Task: estimate the HSE06 result for Ca/Ti co-substituted wurtzite GaN with cation-site fractions of 4.17% Ca and 4.17% Ti (relaxed lattice parameters and positions (zero stress), one Ga44Ca2Ti2N48 SQS, no configurational averaging) (remark: not checked against measurements).
Answer: electromechanical coupling factor kt² 2.0 %